Relaxed structures from a DFT study of the aqueous equilibrium [Fe(C4H4O6)(H2O)3] + 2 H2O ⇌ [Fe(C4H4O6)(OH)(H2O)4]⁻ + H⁺; ligand, in any protonation state: L-tartrate

They can include metastable forms and fragments. Learned potentials proposed many of the starting structures.

A dissolved species (4 C, 1 Fe, 11 H and 10 O atoms, charge -1, quintet), relaxed in B3LYP-D4 in a continuum of water:
26
pbc="F F F"
Fe 0.852 0.059 0.554
O 0.597 1.299 -2.765
C -0.66 1.258 -2.588
O -1.504 1.312 -3.517
C -1.228 1.139 -1.143
O -0.328 1.447 -0.132
C -1.805 -0.286 -0.946
O -0.701 -1.166 -0.703
C -2.829 -0.362 0.206
O -3.852 0.35 0.114
O -2.57 -1.174 1.149
H -2.095 1.825 -1.131
H -2.338 -0.6 -1.859
O 2.219 1.209 1.785
O -0.304 -0.423 2.394
O 1.791 -1.875 0.915
O 2.263 0.164 -1.131
H -1.022 -1.832 -0.066
H 2.229 1.045 2.742
H 3.151 1.268 1.52
H 0.072 -1.109 2.967
H -1.157 -0.794 2.046
H 1.892 -2.158 1.838
H 2.661 -2.005 0.504
H 1.659 0.645 -1.783
H 3.007 0.764 -0.97

A dissolved species (4 C, 1 Fe, 9 H and 9 O atoms, charge -1, quintet), relaxed in B3LYP-D4 in a continuum of water:
23
pbc="F F F"
Fe -0.071 -1.844 -0.539
O -1.778 -0.687 -0.558
C -1.74 0.59 -0.611
O -2.732 1.331 -0.524
C -0.361 1.253 -0.793
O 0.585 0.226 -1.072
C 0.014 2.096 0.433
O 0.129 1.297 1.606
C 1.327 2.901 0.235
O 1.428 3.607 -0.795
O 2.173 2.781 1.162
H -0.443 1.938 -1.651
H -0.791 2.839 0.564
O 0.993 -2.862 -1.757
O -1.22 -3.525 0.296
O 0.555 -1.373 1.447
H 0.055 -1.804 2.158
H 1.543 -2.342 -2.36
H -0.7 -4.246 0.685
H 0.975 1.604 2.004
H -1.837 -3.959 -0.316
H 0.414 -0.396 1.564
H 1.483 0.575 -1.178

A dissolved species (4 C, 1 Fe, 9 H and 9 O atoms, charge -1, quintet), relaxed in B3LYP-D4 in a continuum of water:
23
pbc="F F F"
Fe -0.918 0.555 -0.046
O -0.925 -0.029 2.094
C 0.295 -0.238 2.408
O 0.683 -0.793 3.459
C 1.333 0.226 1.349
O 0.81 1.262 0.577
C 1.645 -0.982 0.429
O 0.397 -1.417 -0.131
C 2.604 -0.556 -0.702
O 2.121 -0.541 -1.875
O 3.777 -0.262 -0.383
H 2.264 0.508 1.873
H 2.106 -1.804 1.002
O -0.276 0.877 -2.175
O -2.287 2.211 -0.055
O -2.503 -0.768 -0.639
H 0.567 -1.549 -1.083
H -0.833 0.45 -2.844
H 0.583 0.387 -2.196
H -2.665 2.494 -0.902
H -3.021 2.227 0.58
H -3.397 -0.556 -0.323
H -2.362 -1.704 -0.419

A dissolved species (4 C, 1 Fe, 11 H and 10 O atoms, charge -1, quintet), relaxed in B3LYP-D4 in a continuum of water:
26
pbc="F F F"
Fe -0.661 0.543 -1.961
O 0.81 -0.481 -0.952
C 1.596 -0.078 -0.033
O 2.148 1.044 -0.004
C 1.798 -1.044 1.148
O 1.681 -2.398 0.764
C 0.778 -0.724 2.284
O 1.052 0.516 2.894
C -0.662 -0.758 1.734
O -1.339 0.297 1.862
O -1.037 -1.814 1.156
H 2.807 -0.894 1.558
H 0.883 -1.54 3.021
O -2.008 -1.162 -1.335
O -1.681 1.646 -0.433
O -1.303 0.7 -3.757
O 0.853 2.198 -2.071
H 0.726 -2.572 0.636
H 0.253 1.06 2.747
H -1.873 -1.948 -1.885
H -1.747 -1.444 -0.422
H -1.29 2.517 -0.263
H -1.654 1.171 0.439
H -2.073 0.155 -3.974
H 0.499 3.071 -1.842
H 1.445 1.939 -1.314

A dissolved species (4 C, 1 Fe, 11 H and 10 O atoms, charge -1, quintet), relaxed in B3LYP-D4 in a continuum of water:
26
pbc="F F F"
Fe -0.97 -0.208 -0.662
O 0.747 2.664 0.665
C 1.673 1.842 0.915
O 2.549 2.011 1.813
C 1.784 0.521 0.106
O 0.872 0.377 -0.92
C 1.775 -0.676 1.117
O 2.972 -0.702 1.872
C 0.513 -0.687 2.009
O -0.609 -0.634 1.405
O 0.633 -0.747 3.251
H 2.818 0.526 -0.296
H 1.744 -1.595 0.509
O -1.638 1.861 -0.14
O -1.557 0.134 -2.782
O -3.091 -0.728 -0.322
O -0.769 -2.378 -1.136
H 3.121 0.228 2.15
H -1.912 2.379 -0.911
H -0.739 2.222 0.122
H -1.552 1.066 -3.05
H -1.005 -0.319 -3.44
H -3.531 -0.141 0.314
H -3.233 -1.626 0.021
H -0.108 -2.804 -0.566
H -0.488 -2.584 -2.042

A dissolved species (4 C, 1 Fe, 9 H and 9 O atoms, charge -1, quintet), relaxed in B3LYP-D4 in a continuum of water:
23
pbc="F F F"
Fe 0.999 -0.958 0.143
O 0.425 -0.536 2.214
C -0.496 0.336 2.314
O -0.775 0.999 3.33
C -1.29 0.603 1.018
O -1.229 -0.615 0.268
C -0.612 1.733 0.224
O 0.754 1.361 0.022
C -1.306 1.965 -1.142
O -0.62 1.671 -2.165
O -2.473 2.407 -1.122
H -2.328 0.874 1.253
H -0.671 2.665 0.809
O 0.449 -0.952 -2.032
O 0.598 -3.098 0.263
O 2.924 -1.008 0.108
H 0.944 -3.65 -0.457
H 0.098 -0.05 -2.221
H 3.362 -0.147 0.162
H 0.868 -3.543 1.082
H 0.945 1.569 -0.914
H 1.21 -1.064 -2.623
H -1.774 -0.563 -0.534

A dissolved species (4 C, 1 Fe, 9 H and 9 O atoms, charge -1, quintet), relaxed in B3LYP-D4 in a continuum of water:
23
pbc="F F F"
Fe -0.892 -0.424 0.473
O -0.047 3.548 0.915
C -0.384 2.378 0.63
O -1.001 1.579 1.412
C -0.019 1.783 -0.759
O -0.909 0.765 -1.097
C 1.412 1.195 -0.661
O 1.399 0.231 0.402
C 1.795 0.503 -1.986
O 1.908 -0.761 -1.949
O 1.967 1.23 -2.989
H -0.004 2.604 -1.498
H 2.147 1.987 -0.443
O -0.315 -1.383 2.307
O -0.263 -2.139 -0.836
O -2.891 -1.162 0.711
H 0.536 -1.761 -1.279
H -3.072 -2.094 0.509
H -0.52 -2.327 2.407
H 1.857 -0.556 0.048
H 0.627 -1.294 2.527
H 0.049 -2.932 -0.373
H -3.378 -0.97 1.528

A dissolved species with 12 outer waters (4 C, 1 Fe, 35 H and 22 O atoms, charge -1, quintet), relaxed in B3LYP-D4 in a continuum of water:
62
pbc="F F F"
Fe -0.174 0.199 -1.062
O 1.247 -0.887 -0.029
C 2.083 -0.494 0.849
O 2.761 0.553 0.761
C 2.19 -1.372 2.108
O 2.003 -2.741 1.797
C 1.158 -0.946 3.197
O 1.447 0.323 3.741
C -0.277 -0.985 2.641
O -0.945 0.084 2.728
O -0.669 -2.059 2.116
H 3.196 -1.261 2.536
H 1.231 -1.714 3.986
O -1.556 -1.42 -0.413
O -1.13 1.449 0.385
O -0.806 0.442 -2.885
O 1.429 1.724 -1.321
H 1.039 -2.875 1.668
H 0.666 0.88 3.553
H -1.394 -2.206 -0.999
H -1.339 -1.703 0.507
H -0.771 2.361 0.372
H -1.073 1.089 1.301
H -1.514 -0.164 -3.179
H 1.042 2.594 -1.074
H 2.057 1.481 -0.599
O 1.328 -0.45 -4.206
H 2.026 0.215 -4.11
H 0.525 -0.051 -3.756
O -2.845 -1.456 -3.58
H -3.397 -1.458 -4.375
H -3.434 -1.177 -2.834
O -3.7 -0.124 2.216
H -3.811 -0.284 1.267
H -2.725 -0.089 2.35
O -1.759 2.893 -2.809
H -1.827 3.288 -3.69
H -1.383 1.964 -2.934
O -0.251 3.811 -0.72
H -0.815 3.649 -1.518
H -0.164 4.771 -0.63
O -4.061 -0.671 -1.241
H -3.994 0.311 -1.197
H -3.215 -0.972 -0.835
O -3.596 2.05 -0.885
H -3.13 2.421 -1.665
H -2.853 1.836 -0.282
O 3.488 4.275 2.886
H 2.639 4.389 2.435
H 3.608 3.295 2.947
O 1.548 -2.529 -2.396
H 1.553 -1.785 -3.047
H 1.595 -2.09 -1.525
O -1.121 -3.293 -2.304
H -1.644 -2.747 -2.927
H -0.175 -3.046 -2.445
O 3.879 1.551 3.063
H 3.666 1.218 2.16
H 3.117 1.19 3.561
O 2.901 -4.413 3.831
H 2.585 -3.837 3.098
H 3.541 -5.008 3.415

A dissolved species with 12 outer waters (4 C, 1 Fe, 35 H and 22 O atoms, charge -1, quintet), relaxed in B3LYP-D4 in a continuum of water:
62
pbc="F F F"
Fe 0.026 -0.083 -0.583
O 1.574 -1.096 0.354
C 2.284 -0.655 1.317
O 2.737 0.51 1.384
C 2.526 -1.625 2.485
O 2.546 -2.972 2.066
C 1.447 -1.426 3.595
O 1.567 -0.166 4.212
C 0.029 -1.635 3.032
O -0.794 -0.692 3.201
O -0.201 -2.705 2.411
H 3.503 -1.392 2.932
H 1.631 -2.228 4.331
O -1.194 -1.859 -0.005
O -0.909 0.936 1.017
O -0.675 0.139 -2.382
O 1.541 1.539 -0.83
H 1.614 -3.236 1.923
H 0.708 0.279 4.078
H -1.056 -2.593 -0.659
H -0.927 -2.219 0.875
H -0.559 1.83 1.302
H -0.965 0.386 1.833
H -1.39 -0.478 -2.632
H 1.154 2.449 -0.821
H 2.07 1.412 -0.005
O 1.438 -0.701 -3.832
H 0.632 -0.356 -3.354
H 2.133 -0.034 -3.634
O 0.176 3.891 -1.005
H -0.542 3.501 -1.572
H 0.552 4.63 -1.505
O -3.539 -1.081 2.617
H -3.665 -1.08 1.651
H -2.57 -0.989 2.75
O -1.717 2.533 -2.379
H -1.996 2.796 -3.268
H -1.308 1.608 -2.465
O -3.754 -1.071 -0.435
H -3.682 -0.087 -0.45
H -2.837 -1.37 -0.22
O 1.798 -2.754 -2.054
H 1.743 -2.007 -2.704
H 1.858 -2.319 -1.183
O -3.303 1.671 -0.241
H -2.52 1.445 0.309
H -2.897 2.037 -1.058
O -2.759 -1.75 -2.975
H -3.364 -1.675 -3.728
H -3.29 -1.529 -2.175
O 3.28 1.202 -2.929
H 2.682 1.396 -2.166
H 3.312 2.025 -3.44
O 2.372 2.797 2.861
H 2.262 2.624 3.808
H 2.541 1.914 2.463
O -0.837 -3.614 -2.017
H -1.398 -3.035 -2.574
H 0.098 -3.323 -2.153
O -0.077 3.355 1.71
H 0.817 3.228 2.109
H 0.073 3.703 0.805

A dissolved species with 12 outer waters (4 C, 1 Fe, 33 H and 21 O atoms, charge -1, quintet), relaxed in B3LYP-D4 in a continuum of water:
59
pbc="F F F"
Fe 0.441 -1.191 0.214
O -0.021 -0.82 2.361
C -0.928 0.065 2.496
O -1.16 0.73 3.525
C -1.749 0.352 1.224
O -1.682 -0.823 0.432
C -1.07 1.519 0.469
O 0.268 1.101 0.242
C -1.852 1.826 -0.822
O -1.41 1.357 -1.917
O -2.9 2.496 -0.702
H -2.784 0.611 1.483
H -1.095 2.42 1.102
O 0.057 -0.927 -2.01
O -0.029 -3.351 0.199
O 2.388 -1.37 0.047
H -0.513 -3.529 -0.638
H -0.449 -0.073 -2.023
H 2.911 -0.946 0.76
H 0.847 -3.797 0.109
H 0.733 1.602 -0.495
H 0.943 -0.723 -2.383
H -2.399 -0.913 -0.269
O 2.123 2.098 2.152
H 1.431 1.737 1.559
H 1.788 1.937 3.065
O -3.488 0.455 -3.423
H -2.705 0.882 -2.994
H -3.146 0.061 -4.24
O 1.219 1.421 4.73
H 0.313 1.192 4.412
H 1.661 0.549 4.748
O 1.786 2.253 -1.582
H 1.25 2.583 -2.338
H 2.217 1.43 -1.913
O 3.801 -0.124 2.189
H 3.328 -0.614 2.895
H 3.298 0.723 2.137
O -3.46 -1.433 -1.385
H -3.54 -0.79 -2.129
H -2.901 -2.156 -1.746
O -1.431 -3.179 -2.192
H -1.371 -3.715 -2.996
H -0.853 -2.39 -2.339
O 2.04 -1.219 4.071
H 1.234 -1.156 3.497
H 1.991 -2.079 4.514
O 2.717 -0.247 -2.28
H 3.49 -0.559 -2.772
H 2.733 -0.703 -1.376
O -3.82 3.401 1.726
H -3.478 3.08 0.856
H -4.51 4.041 1.5
O 2.642 -3.999 0.067
H 2.669 -2.994 0.036
H 2.968 -4.292 -0.797
O -0.021 3.069 -3.553
H -0.643 2.467 -3.085
H 0.125 2.657 -4.418

A dissolved species with 12 outer waters (4 C, 1 Fe, 33 H and 21 O atoms, charge -1, quintet), relaxed in B3LYP-D4 in a continuum of water:
59
pbc="F F F"
Fe 0.932 -0.405 0.375
O 0.836 0.386 2.45
C -0.103 1.232 2.594
O -0.185 2.08 3.504
C -1.186 1.189 1.495
O -1.181 -0.14 0.985
C -0.784 2.168 0.371
O 0.523 1.786 -0.013
C -1.8 2.099 -0.79
O -1.448 1.511 -1.852
O -2.919 2.625 -0.577
H -2.167 1.457 1.908
H -0.798 3.195 0.77
O 0.091 -0.717 -1.661
O 0.877 -2.515 0.748
O 2.859 -0.246 -0.074
H 1.207 -3.012 -0.041
H -0.364 0.148 -1.834
H 3.446 -0.77 0.489
H 1.453 -2.778 1.511
H 0.806 2.184 -0.881
H 0.863 -0.78 -2.261
H -2.038 -0.396 0.503
O -4.901 0.915 -1.391
H -4.277 1.632 -1.118
H -4.559 0.663 -2.273
O -2.323 3.809 3.604
H -1.558 3.185 3.574
H -2.271 4.22 4.479
O -2.202 -2.112 -2.425
H -1.314 -1.771 -2.178
H -2.572 -1.387 -2.976
O -3.337 -1.027 -0.135
H -2.984 -1.506 -0.925
H -3.945 -0.349 -0.516
O -3.171 0.279 -3.537
H -2.543 0.828 -2.997
H -3.11 0.617 -4.443
O 1.636 2.77 -2.215
H 1.436 2.229 -2.993
H 2.54 2.48 -1.917
O 1.74 -3.684 -1.575
H 2.451 -4.335 -1.477
H 2.163 -2.901 -2.004
O 2.661 -1.272 -2.503
H 3.368 -1.022 -3.115
H 2.883 -0.865 -1.611
O 3.945 1.926 -1.091
H 3.58 1.085 -0.674
H 4.653 1.633 -1.683
O -1.366 -2.199 2.942
H -0.691 -2.816 2.62
H -1.301 -1.453 2.311
O 2.66 -0.67 4.105
H 3.511 -0.233 3.954
H 2.008 -0.17 3.549
O 2.409 -3.115 2.906
H 3.286 -3.442 2.657
H 2.574 -2.245 3.354

A dissolved species with 12 outer waters (4 C, 1 Fe, 37 H and 23 O atoms, charge -1, quintet), relaxed in B3LYP-D4 in a continuum of water:
65
pbc="F F F"
Fe -0.014 0.268 -0.969
O 1.33 -0.707 0.303
C 1.911 -0.397 1.377
O 2.341 0.756 1.652
C 2.043 -1.522 2.419
O 2.194 -2.793 1.809
C 0.797 -1.547 3.352
O 0.704 -0.364 4.11
C -0.496 -1.795 2.547
O -1.432 -0.966 2.716
O -0.518 -2.776 1.758
H 2.928 -1.333 3.041
H 0.936 -2.417 4.019
O -0.991 -1.795 -0.853
O -1.137 0.982 0.805
O -1.239 1.154 -2.257
O 1.476 1.965 -0.807
H 1.286 -3.092 1.569
H -0.181 0.004 3.921
H -0.401 -2.384 -1.38
H -0.892 -2.128 0.068
H -0.643 1.671 1.32
H -1.303 0.271 1.462
H -2.136 0.775 -2.314
H 1.074 2.841 -0.598
H 1.939 1.702 0.017
O 1.316 -0.492 -2.647
H 1.155 -1.457 -2.758
H 0.997 -0.041 -3.467
O 3.239 -3.112 -0.784
H 2.943 -2.954 0.14
H 3.558 -2.234 -1.097
O 0.945 -3.169 -2.24
H 0.898 -3.944 -2.819
H 1.783 -3.257 -1.709
O 0.357 2.755 2.229
H 1.143 2.187 2.102
H 0.402 3.423 1.511
O -3.745 -2.104 -0.946
H -3.901 -1.79 -0.022
H -2.764 -2.092 -1.018
O 3.904 -0.575 -1.74
H 4.523 -0.579 -2.485
H 3.014 -0.44 -2.145
O -3.781 1.6 0.293
H -3.937 1.226 -0.602
H -2.818 1.461 0.447
O 0.197 4.288 -0.081
H 0.492 5.166 -0.362
H -0.659 4.103 -0.562
O -1.996 3.539 -1.413
H -1.682 2.642 -1.756
H -2.712 3.309 -0.798
O -4.005 0.295 -2.173
H -4.732 0.342 -2.812
H -4.013 -0.629 -1.809
O 0.012 0.975 -4.541
H -0.539 1.124 -3.705
H 0.425 1.829 -4.735
O -4.003 -0.975 1.582
H -4.029 -0.059 1.229
H -3.105 -1.056 1.977
O 3.779 1.331 3.92
H 3.266 1.097 3.108
H 4.496 1.897 3.601

A dissolved species with 12 outer waters (4 C, 1 Fe, 37 H and 23 O atoms, charge -1, quintet), relaxed in B3LYP-D4 in a continuum of water:
65
pbc="F F F"
Fe 0.242 -0.082 -1.494
O 1.546 -1.264 -0.307
C 2.133 -0.967 0.78
O 2.638 0.154 1.026
C 2.173 -2.065 1.86
O 2.07 -3.357 1.296
C 1.045 -1.875 2.929
O 1.297 -0.833 3.837
C -0.33 -1.776 2.237
O -1.043 -0.766 2.473
O -0.618 -2.702 1.428
H 3.135 -1.998 2.386
H 1.052 -2.812 3.508
O -1.248 -1.723 -1.104
O -0.717 0.802 0.228
O -0.805 0.819 -2.911
O 1.832 1.52 -1.237
H 1.124 -3.483 1.074
H 1.142 0.06 3.441
H -1.17 -2.511 -1.699
H -1.098 -2.077 -0.193
H -0.474 1.661 0.623
H -0.919 0.23 0.998
H -1.604 0.333 -3.16
H 1.431 2.406 -1.062
H 2.227 1.21 -0.386
O 1.346 -1.193 -3.225
H 1.584 -2.1 -2.922
H 0.745 -1.313 -3.976
O 0.514 3.911 -0.851
H -0.228 3.767 -1.502
H 0.943 4.74 -1.11
O 3.368 0.752 -3.427
H 2.776 -0.02 -3.538
H 2.956 1.197 -2.656
O -3.632 -0.02 1.873
H -2.747 -0.386 2.101
H -3.712 -0.181 0.907
O -3.637 -0.377 -0.928
H -2.8 -0.888 -1.062
H -4.338 -0.914 -1.324
O -0.832 -3.965 -2.595
H -0.899 -3.842 -3.554
H 0.133 -3.948 -2.401
O 3.835 -0.829 4.942
H 3.714 -0.579 5.869
H 2.925 -0.828 4.562
O -3.228 2.757 1.53
H -3.338 1.81 1.783
H -3.443 2.744 0.565
O -3.798 2.429 -1.158
H -3.715 1.45 -1.163
H -3.013 2.755 -1.657
O -1.499 3.228 -2.47
H -1.213 2.26 -2.697
H -1.603 3.688 -3.316
O 1.381 1.737 2.913
H 0.664 2.256 2.484
H 1.886 1.34 2.173
O -0.525 3.276 1.623
H -0.233 3.684 0.776
H -1.509 3.17 1.582
O 1.775 -3.508 -1.862
H 2.563 -4.063 -1.777
H 1.769 -2.904 -1.083
